First-principles data

[r2SCAN+rVV10 with HSE06 band edges] rock-salt NiO(100) on top of orthorhombic Sr₃As₄(110): hole barrier from NiO into Sr₃As₄ = -1.65 eV, electron barrier from Sr₃As₄ into NiO = 1.84 eV
[r2SCAN with HSE06 band edges] Nb3Sb on Si(110) (remark: this method failed its lab check): n-type Schottky barrier height = 0.31 eV, p-type Schottky barrier height = 0.81 eV